Relaxed structures from a DFT study of CH2CH2I adsorbed on Mo(110) precovered with 2.9 (CH3)3CN per nm²

They can include metastable forms and reference structures, such as a clean host or a free molecule. Learned potentials proposed many of the starting structures, and made any amorphous part.

A slab (C22H49IMo100N5), relaxed in rev-vdW-DF2 with the first 50 atoms held:
177
Lattice="13.6343 0 0 -4.5448 12.8545 0 0 0 25" pbc="T T F"
Mo 0 0 6
Mo 2.727 0 6
Mo 5.454 0 6
Mo 8.181 0 6
Mo 10.907 0 6
Mo -0.909 2.571 6
Mo 1.818 2.571 6
Mo 4.545 2.571 6
Mo 7.272 2.571 6
Mo 9.998 2.571 6
Mo -1.818 5.142 6
Mo 0.909 5.142 6
Mo 3.636 5.142 6
Mo 6.363 5.142 6
Mo 9.089 5.142 6
Mo -2.727 7.713 6
Mo 0 7.713 6
Mo 2.727 7.713 6
Mo 5.454 7.713 6
Mo 8.181 7.713 6
Mo -3.636 10.284 6
Mo -0.909 10.284 6
Mo 1.818 10.284 6
Mo 4.545 10.284 6
Mo 7.272 10.284 6
Mo 0.909 1.286 8.226
Mo 3.636 1.286 8.226
Mo 6.363 1.286 8.226
Mo 9.089 1.286 8.226
Mo 11.816 1.286 8.226
Mo 0 3.856 8.226
Mo 2.727 3.856 8.226
Mo 5.454 3.856 8.226
Mo 8.181 3.856 8.226
Mo 10.907 3.856 8.226
Mo -0.909 6.427 8.226
Mo 1.818 6.427 8.226
Mo 4.545 6.427 8.226
Mo 7.272 6.427 8.226
Mo 9.999 6.427 8.226
Mo -1.818 8.998 8.226
Mo 0.909 8.998 8.226
Mo 3.636 8.998 8.226
Mo 6.363 8.998 8.226
Mo 9.089 8.998 8.226
Mo -2.727 11.569 8.226
Mo 0 11.569 8.226
Mo 2.727 11.569 8.226
Mo 5.454 11.569 8.226
Mo 8.181 11.569 8.226
Mo 5.457 0.006 10.445
Mo 10.913 0.017 10.427
Mo 13.627 0.004 10.443
Mo 7.245 2.569 10.437
Mo 12.709 2.561 10.434
Mo 6.367 5.155 10.444
Mo -2.724 7.71 10.391
Mo 2.718 7.728 10.395
Mo 8.195 -0.001 10.45
Mo 1.818 2.569 10.484
Mo 4.544 2.569 10.483
Mo 9.985 2.578 10.462
Mo 0.915 5.123 10.473
Mo 3.64 5.145 10.479
Mo 9.086 5.133 10.465
Mo 11.815 5.141 10.479
Mo -0.003 7.714 10.47
Mo 5.449 7.713 10.465
Mo 8.194 7.711 10.461
Mo -0.92 10.297 10.477
Mo 1.813 10.29 10.482
Mo 4.555 10.286 10.471
Mo 7.262 10.283 10.459
Mo 9.991 10.276 10.464
Mo -1.831 12.853 10.457
Mo 6.396 1.248 12.615
Mo 0.912 1.262 12.615
Mo 9.099 1.257 12.563
Mo 11.79 1.295 12.611
Mo -0.033 3.886 12.64
Mo 8.18 3.875 12.623
Mo 4.537 6.407 12.575
Mo 10.008 6.446 12.639
Mo -0.973 6.509 12.598
Mo 1.843 6.473 12.631
Mo 7.197 6.455 12.599
Mo 0.993 8.942 12.612
Mo -1.854 8.968 12.639
Mo 3.612 8.988 12.644
Mo 9.076 8.993 12.577
Mo -2.732 11.579 12.626
Mo 2.62 11.607 12.609
Mo 5.423 11.554 12.631
Mo 8.199 11.597 12.595
Mo 3.628 1.315 12.665
Mo 5.461 3.846 12.671
Mo 10.95 3.847 12.668
Mo 2.683 3.888 12.683
Mo 6.38 8.975 12.651
Mo -0.019 11.534 12.669
N 5.082 2.2 13.946
N 1.312 4.915 13.932
N 9.545 4.858 13.93
N 5.008 9.934 13.928
N -1.423 10.557 13.937
C 12.914 0.44 14.425
H 8.46 12.177 14.618
H 0.311 0.84 14.676
H -0.668 6.285 15.012
H 7.282 5.678 15.084
H 10.961 0.505 15.395
C 11.941 0.989 15.402
H 11.859 2.078 15.411
C 5.168 2.187 15.439
H 8.342 3.055 15.441
H -0.567 3.706 15.425
C 9.347 4.99 15.408
C 1.103 5.085 15.404
H 8.465 6.981 15.409
H 0.806 7.241 15.372
H -3.008 8.839 15.387
C 4.904 9.955 15.419
C -1.538 10.445 15.428
H 3.036 11.071 15.392
H 6.019 0.181 15.517
H 7.234 1.463 15.463
H 4.862 4.348 15.542
H -1.314 8.282 15.484
H 3.235 8.547 15.483
H 4.489 12.102 15.524
H -2.433 12.447 15.505
H 3.007 2.373 15.636
H 6.552 3.838 15.588
H 3.025 6.076 15.646
C 0.248 6.329 15.638
H 10.832 6.559 15.624
H 4.846 7.783 15.607
H -3.594 11.101 15.638
H 3.617 0.713 15.718
C 8.177 5.951 15.679
H 6.932 9.212 15.704
H 0.558 9.936 15.71
H 6.809 10.987 15.691
H 0.993 2.943 15.813
C -2.018 9.049 15.828
C 4.042 11.148 15.85
H 0.217 11.678 15.784
C 6.251 1.192 15.877
C 5.547 3.583 15.935
H 11.452 4.911 15.919
C 4.248 8.658 15.911
C -2.588 11.445 15.927
C 3.826 1.747 16.018
H 10.031 3.003 15.956
C 9.109 3.6 16.007
C 0.389 3.85 15.958
C 6.309 10.066 16.022
H 3.016 4.358 16.128
C 2.434 5.283 16.13
C 10.595 5.58 16.063
C -0.168 10.69 16.061
H 7.882 5.941 16.741
H -0.081 6.401 16.688
H -2.107 8.977 16.925
H 3.92 11.175 16.944
H 6.333 1.167 16.977
H 5.537 3.629 17.037
H 0.177 3.954 17.033
H 4.163 8.662 17.01
H -2.569 11.526 17.024
H 3.828 1.794 17.119
H 8.799 3.666 17.062
H 10.434 5.709 17.145
H 6.26 10.078 17.121
H 2.254 5.567 17.179
H -0.229 10.635 17.16
I 12.542 0.639 17.637

A slab (C22H49IMo100N5), relaxed in rev-vdW-DF2 with the first 50 atoms held:
177
Lattice="13.6343 0 0 -4.5448 12.8545 0 0 0 25" pbc="T T F"
Mo 0 0 6
Mo 2.727 0 6
Mo 5.454 0 6
Mo 8.181 0 6
Mo 10.907 0 6
Mo -0.909 2.571 6
Mo 1.818 2.571 6
Mo 4.545 2.571 6
Mo 7.272 2.571 6
Mo 9.998 2.571 6
Mo -1.818 5.142 6
Mo 0.909 5.142 6
Mo 3.636 5.142 6
Mo 6.363 5.142 6
Mo 9.089 5.142 6
Mo -2.727 7.713 6
Mo 0 7.713 6
Mo 2.727 7.713 6
Mo 5.454 7.713 6
Mo 8.181 7.713 6
Mo -3.636 10.284 6
Mo -0.909 10.284 6
Mo 1.818 10.284 6
Mo 4.545 10.284 6
Mo 7.272 10.284 6
Mo 0.909 1.286 8.226
Mo 3.636 1.286 8.226
Mo 6.363 1.286 8.226
Mo 9.089 1.286 8.226
Mo 11.816 1.286 8.226
Mo 0 3.856 8.226
Mo 2.727 3.856 8.226
Mo 5.454 3.856 8.226
Mo 8.181 3.856 8.226
Mo 10.907 3.856 8.226
Mo -0.909 6.427 8.226
Mo 1.818 6.427 8.226
Mo 4.545 6.427 8.226
Mo 7.272 6.427 8.226
Mo 9.999 6.427 8.226
Mo -1.818 8.998 8.226
Mo 0.909 8.998 8.226
Mo 3.636 8.998 8.226
Mo 6.363 8.998 8.226
Mo 9.089 8.998 8.226
Mo -2.727 11.569 8.226
Mo 0 11.569 8.226
Mo 2.727 11.569 8.226
Mo 5.454 11.569 8.226
Mo 8.181 11.569 8.226
Mo 5.462 0.012 10.439
Mo 10.916 0.016 10.43
Mo 13.633 -0.001 10.448
Mo 7.245 2.571 10.439
Mo 12.709 2.558 10.432
Mo 6.367 5.158 10.441
Mo -2.726 7.707 10.393
Mo 2.717 7.729 10.397
Mo 8.193 0 10.455
Mo 1.815 2.571 10.479
Mo 4.54 2.573 10.477
Mo 9.988 2.575 10.464
Mo 0.912 5.124 10.473
Mo 3.635 5.146 10.48
Mo 9.087 5.133 10.467
Mo 11.815 5.141 10.482
Mo -0.002 7.715 10.473
Mo 5.449 7.714 10.465
Mo 8.195 7.711 10.464
Mo -0.918 10.294 10.471
Mo 1.815 10.291 10.484
Mo 4.556 10.286 10.471
Mo 7.264 10.282 10.461
Mo 9.992 10.274 10.467
Mo -1.83 12.849 10.452
Mo 0.91 1.251 12.605
Mo 3.622 1.305 12.638
Mo 6.391 1.258 12.626
Mo 9.099 1.253 12.57
Mo 11.793 1.288 12.621
Mo -0.031 3.878 12.638
Mo 8.171 3.866 12.613
Mo 4.537 6.409 12.577
Mo 9.998 6.43 12.65
Mo -0.982 6.509 12.608
Mo 1.842 6.475 12.633
Mo 7.192 6.453 12.6
Mo 0.995 8.947 12.622
Mo -1.854 8.962 12.63
Mo 3.612 8.992 12.644
Mo 9.079 8.991 12.582
Mo -2.712 11.566 12.64
Mo 2.623 11.621 12.616
Mo 5.43 11.558 12.63
Mo 8.21 11.592 12.601
Mo 10.951 3.834 12.668
Mo 2.675 3.895 12.689
Mo 5.452 3.856 12.662
Mo 6.377 8.977 12.652
Mo -0.003 11.548 12.656
N 5.048 2.23 13.926
N 9.544 4.827 13.931
N 1.285 4.923 13.94
N 5.006 9.945 13.927
N -1.348 10.547 13.932
C 12.953 0.425 14.422
H 8.527 12.161 14.611
H 0.352 0.839 14.654
H -0.859 6.133 14.905
H 7.224 5.556 15.05
H 0.529 7.245 15.215
H -1.907 8.215 15.192
H 3.001 1.221 15.325
H 8.274 2.931 15.308
H 2.915 2.981 15.33
H 0.544 9.212 15.291
C 12.007 0.951 15.434
C 4.931 2.244 15.413
C 9.284 4.878 15.404
C 1.016 5.141 15.398
H 8.391 6.858 15.438
C 4.906 9.982 15.419
C -1.337 10.313 15.412
H 3.089 11.181 15.379
H 11.032 0.456 15.452
H 11.915 2.039 15.466
H -0.57 3.679 15.46
H 4.964 4.424 15.501
C 0.045 6.312 15.532
H 3.18 8.652 15.496
H -3.276 9.313 15.516
H 4.582 12.145 15.519
H 5.394 0.126 15.575
H 2.793 6.364 15.639
H 4.756 7.816 15.617
C 8.101 5.821 15.674
H 6.899 9.155 15.712
H 0.737 10.928 15.698
H 6.856 10.933 15.675
H 6.806 1.184 15.753
C 3.451 2.124 15.764
H 9.955 2.86 15.841
H 6.535 3.652 15.798
H 10.731 6.447 15.8
C -2.22 9.109 15.76
C 4.094 11.212 15.843
H -2.881 11.814 15.754
H 1.008 3.004 15.916
C 9.031 3.451 15.916
C 4.198 8.717 15.92
C 0.102 10.047 15.866
C 5.737 1.079 15.998
C 5.462 3.563 15.978
C 0.368 3.891 16.001
H 11.371 4.789 15.991
C 6.315 10.04 16.019
C 10.498 5.433 16.149
C -1.892 11.531 16.148
H -1.214 12.383 16.052
H 3.001 4.702 16.233
C 2.293 5.531 16.154
H -0.318 6.43 16.566
H 7.781 5.782 16.728
H -2.148 8.877 16.835
H 3.28 2.111 16.854
H 0.14 9.78 16.935
H 3.967 11.244 16.937
H 8.707 3.458 16.969
H 4.117 8.729 17.019
H 5.631 1.045 17.095
H 5.289 3.616 17.066
H 0.13 4.041 17.065
H 6.268 10.069 17.118
H 10.291 5.474 17.231
H 2.037 5.854 17.176
H -2.015 11.308 17.22
I 12.703 0.56 17.633

A slab (C22H49IMo100N5), relaxed in rev-vdW-DF2 with the first 50 atoms held:
177
Lattice="13.6343 0 0 -4.5448 12.8545 0 0 0 25" pbc="T T F"
Mo 0 0 6
Mo 2.727 0 6
Mo 5.454 0 6
Mo 8.181 0 6
Mo 10.907 0 6
Mo -0.909 2.571 6
Mo 1.818 2.571 6
Mo 4.545 2.571 6
Mo 7.272 2.571 6
Mo 9.998 2.571 6
Mo -1.818 5.142 6
Mo 0.909 5.142 6
Mo 3.636 5.142 6
Mo 6.363 5.142 6
Mo 9.089 5.142 6
Mo -2.727 7.713 6
Mo 0 7.713 6
Mo 2.727 7.713 6
Mo 5.454 7.713 6
Mo 8.181 7.713 6
Mo -3.636 10.284 6
Mo -0.909 10.284 6
Mo 1.818 10.284 6
Mo 4.545 10.284 6
Mo 7.272 10.284 6
Mo 0.909 1.286 8.226
Mo 3.636 1.286 8.226
Mo 6.363 1.286 8.226
Mo 9.089 1.286 8.226
Mo 11.816 1.286 8.226
Mo 0 3.856 8.226
Mo 2.727 3.856 8.226
Mo 5.454 3.856 8.226
Mo 8.181 3.856 8.226
Mo 10.907 3.856 8.226
Mo -0.909 6.427 8.226
Mo 1.818 6.427 8.226
Mo 4.545 6.427 8.226
Mo 7.272 6.427 8.226
Mo 9.999 6.427 8.226
Mo -1.818 8.998 8.226
Mo 0.909 8.998 8.226
Mo 3.636 8.998 8.226
Mo 6.363 8.998 8.226
Mo 9.089 8.998 8.226
Mo -2.727 11.569 8.226
Mo 0 11.569 8.226
Mo 2.727 11.569 8.226
Mo 5.454 11.569 8.226
Mo 8.181 11.569 8.226
Mo 2.709 0.021 10.407
Mo 10.928 0.011 10.427
Mo 7.24 2.563 10.441
Mo 12.708 2.564 10.432
Mo 6.364 5.146 10.443
Mo -2.73 7.735 10.438
Mo 0.011 7.71 10.449
Mo 2.733 7.712 10.381
Mo 5.442 0.001 10.463
Mo 1.817 2.576 10.48
Mo 4.543 2.575 10.485
Mo 9.984 2.578 10.456
Mo 0.909 5.122 10.469
Mo 3.638 5.141 10.486
Mo 9.086 5.144 10.468
Mo 11.811 5.148 10.482
Mo 5.451 7.708 10.466
Mo 8.178 7.706 10.454
Mo -0.917 10.301 10.457
Mo 1.83 10.279 10.462
Mo 4.554 10.294 10.465
Mo 7.268 10.266 10.471
Mo 9.989 10.284 10.49
Mo 3.643 12.85 10.457
Mo -4.539 12.853 10.458
Mo 0.898 1.236 12.606
Mo 3.597 1.27 12.647
Mo 6.399 1.259 12.628
Mo 9.086 1.279 12.554
Mo 11.786 1.319 12.607
Mo -0.036 3.898 12.644
Mo 8.16 3.862 12.616
Mo 4.539 6.421 12.585
Mo -0.969 6.488 12.593
Mo 1.859 6.484 12.609
Mo 7.203 6.46 12.602
Mo -1.788 8.963 12.623
Mo 0.92 8.998 12.565
Mo 3.607 8.975 12.615
Mo 6.444 8.967 12.618
Mo -2.675 11.555 12.646
Mo 0.005 11.56 12.558
Mo 8.086 11.647 12.631
Mo 5.434 3.832 12.684
Mo 10.945 3.841 12.67
Mo 2.671 3.888 12.688
Mo 9.977 6.414 12.656
Mo 9.11 9.024 12.695
Mo 2.701 11.579 12.66
Mo 5.442 11.554 12.651
N 5.021 2.159 13.94
N 9.521 4.806 13.941
N 1.289 4.957 13.93
N 4.083 10.536 13.924
N -3.093 9.963 13.955
C 12.937 0.509 14.42
H 0.364 0.858 14.638
H 8.404 12.251 14.655
H -0.753 6.277 14.994
H 7.149 5.307 15.141
H 0.669 7.35 15.242
H 6.116 9.357 15.244
H 8.355 2.829 15.309
H 10.997 0.811 15.378
H 3.028 0.974 15.38
C 12.029 1.167 15.384
C 4.917 2.062 15.43
H 12.095 2.255 15.408
H 2.864 2.739 15.423
C 9.267 4.821 15.416
C 1.102 5.211 15.396
H 8.212 6.718 15.387
H -2.064 8.022 15.434
H 4.711 8.252 15.385
C 4.195 10.382 15.407
H -0.897 9.365 15.509
C -2.979 9.992 15.451
H -1.609 11.669 15.458
H 0.74 12.77 15.511
H 6.762 0.907 15.608
H -0.552 3.851 15.575
H 5.045 4.23 15.617
C 0.183 6.421 15.578
H 2.921 6.392 15.579
H 2.383 9.185 15.583
H 5.821 11.786 15.638
C 8.025 5.677 15.7
H 9.013 8.593 15.729
C 5.13 9.209 15.734
H -3.315 12.145 15.732
H 4.199 12.543 15.712
C 3.448 1.895 15.815
H 10.044 2.839 15.838
H 10.606 6.474 15.831
H 8.522 10.304 15.803
H 2.115 10.936 15.761
C 5.708 0.845 15.925
H 1.012 3.076 15.904
H 6.565 3.371 15.942
C 9.093 3.38 15.917
C -1.879 9.012 15.869
C -2.557 11.379 15.94
C 0.433 3.998 16.044
H 3.128 4.681 16.02
H 11.37 4.867 15.951
C 2.806 10.113 16.001
C 4.789 11.66 16.005
C 5.481 3.328 16.076
C 2.44 5.53 16.071
C 9.316 9.593 16.078
C 10.455 5.436 16.154
H -0.12 6.538 16.632
H 7.77 5.68 16.773
H 5.312 9.141 16.819
H 3.32 1.853 16.909
H 5.677 0.79 17.025
H 8.775 3.365 16.971
H -1.836 8.916 16.966
H -2.402 11.366 17.031
H 0.283 4.15 17.123
H 2.276 5.777 17.133
H 2.87 10.013 17.096
H 4.83 11.605 17.103
H 5.266 3.344 17.156
H 10.275 5.432 17.241
H 9.391 9.575 17.177
I 12.556 0.715 17.637

A slab (C22H49IMo100N5), relaxed in rev-vdW-DF2 with the first 50 atoms held:
177
Lattice="13.6343 0 0 -4.5448 12.8545 0 0 0 25" pbc="T T F"
Mo 0 0 6
Mo 2.727 0 6
Mo 5.454 0 6
Mo 8.181 0 6
Mo 10.907 0 6
Mo -0.909 2.571 6
Mo 1.818 2.571 6
Mo 4.545 2.571 6
Mo 7.272 2.571 6
Mo 9.998 2.571 6
Mo -1.818 5.142 6
Mo 0.909 5.142 6
Mo 3.636 5.142 6
Mo 6.363 5.142 6
Mo 9.089 5.142 6
Mo -2.727 7.713 6
Mo 0 7.713 6
Mo 2.727 7.713 6
Mo 5.454 7.713 6
Mo 8.181 7.713 6
Mo -3.636 10.284 6
Mo -0.909 10.284 6
Mo 1.818 10.284 6
Mo 4.545 10.284 6
Mo 7.272 10.284 6
Mo 0.909 1.286 8.226
Mo 3.636 1.286 8.226
Mo 6.363 1.286 8.226
Mo 9.089 1.286 8.226
Mo 11.816 1.286 8.226
Mo 0 3.856 8.226
Mo 2.727 3.856 8.226
Mo 5.454 3.856 8.226
Mo 8.181 3.856 8.226
Mo 10.907 3.856 8.226
Mo -0.909 6.427 8.226
Mo 1.818 6.427 8.226
Mo 4.545 6.427 8.226
Mo 7.272 6.427 8.226
Mo 9.999 6.427 8.226
Mo -1.818 8.998 8.226
Mo 0.909 8.998 8.226
Mo 3.636 8.998 8.226
Mo 6.363 8.998 8.226
Mo 9.089 8.998 8.226
Mo -2.727 11.569 8.226
Mo 0 11.569 8.226
Mo 2.727 11.569 8.226
Mo 5.454 11.569 8.226
Mo 8.181 11.569 8.226
Mo 5.476 0.005 10.438
Mo 10.024 2.559 10.404
Mo 3.636 5.149 10.387
Mo 0.006 7.716 10.442
Mo 10.912 7.682 10.44
Mo 7.276 10.298 10.417
Mo -4.538 12.843 10.43
Mo -0.903 2.572 10.479
Mo 1.802 2.564 10.482
Mo 4.54 2.58 10.45
Mo 7.293 2.569 10.457
Mo -1.813 5.141 10.48
Mo 0.909 5.144 10.485
Mo 6.359 5.149 10.466
Mo 9.098 5.13 10.465
Mo 2.725 7.709 10.472
Mo 5.465 7.721 10.477
Mo 8.181 7.713 10.456
Mo -0.91 10.281 10.467
Mo 1.809 10.278 10.453
Mo 4.523 10.273 10.461
Mo 9.997 10.283 10.474
Mo 3.634 12.849 10.479
Mo -1.807 12.852 10.48
Mo 6.37 12.853 10.461
Mo 3.721 1.25 12.594
Mo 0.976 1.267 12.643
Mo 6.333 1.3 12.625
Mo 9.092 1.299 12.649
Mo 11.771 1.267 12.606
Mo 10.903 3.822 12.645
Mo 2.766 3.918 12.615
Mo 5.456 3.864 12.559
Mo 8.183 3.851 12.563
Mo 1.819 6.418 12.592
Mo 4.538 6.396 12.629
Mo 9.975 6.448 12.635
Mo -1.801 8.972 12.62
Mo 0.96 8.95 12.607
Mo 6.372 8.963 12.629
Mo 9.108 8.975 12.557
Mo 3.566 9.052 12.619
Mo 5.508 11.499 12.576
Mo 0.049 3.818 12.687
Mo -0.914 6.405 12.68
Mo 7.302 6.389 12.665
Mo 0.003 11.548 12.651
Mo -2.745 11.592 12.668
Mo 2.735 11.593 12.7
Mo 8.197 11.568 12.685
N 1.509 2.874 13.935
N 11.311 5.445 13.935
N 5.886 7.364 13.917
N -1.352 10.576 13.924
N 7.711 0.393 13.952
C 6.839 11.522 14.512
C 7.674 12.725 14.528
H 5.733 11.735 14.638
H 11.635 0.835 14.66
H 3.486 1.421 14.956
H 3.668 8.293 15.134
H -0.136 8.509 15.146
H 3.996 3.135 15.192
H 7.113 10.752 15.249
H -2.841 8.838 15.319
H 4.967 9.525 15.344
H 8.486 12.713 15.264
H 5.571 0.938 15.446
C 1.843 2.779 15.399
H 10.861 3.172 15.386
H -1.046 3.571 15.355
C 11.292 5.305 15.427
C 5.675 7.467 15.397
H 0.865 9.96 15.402
C -1.27 10.363 15.406
C 7.7 0.506 15.453
H 9.075 2.179 15.464
C 3.305 2.352 15.541
H 6.606 2.391 15.476
H 2.226 4.922 15.544
H 9.134 4.987 15.538
H 4.238 5.825 15.48
H 1.125 0.747 15.594
H -0.339 6.165 15.569
H 7.432 8.753 15.628
H 5.935 5.326 15.72
H 9.648 6.694 15.654
C 4.612 8.537 15.671
C -0.068 9.457 15.704
H 2.145 11.452 15.701
H 9.871 0.6 15.794
C 11.62 3.86 15.791
H -3.423 10.459 15.769
H 3.921 11.355 15.834
H -0.14 12.181 15.765
C 6.497 1.361 15.858
C 9.901 5.664 15.949
C 5.197 6.114 15.942
H -1.664 7.293 15.945
C -2.59 9.748 15.893
H -1.911 12.367 15.933
C 8.965 1.2 15.961
H -0.102 1.966 16.005
H 7.71 7.032 15.983
C 0.965 1.725 16.073
C 1.676 4.137 16.089
H 0.625 4.432 16.144
C -1.324 6.259 16.054
C 6.989 7.852 16.079
C -1.063 11.698 16.119
C 3.042 11.968 16.076
H 3.547 2.107 16.588
H 4.373 8.604 16.744
H 0.004 9.218 16.777
H 11.667 3.717 16.883
H 6.403 1.403 16.955
H 8.892 1.373 17.046
H 9.874 5.606 17.049
H 5.055 6.171 17.032
H -2.538 9.494 16.963
H 1.216 1.619 17.139
H 2.067 4.084 17.118
H -1.207 6.051 17.13
H 6.832 8.063 17.148
H -0.985 11.542 17.206
H 2.972 12.039 17.172
I 7.935 11.575 17.917
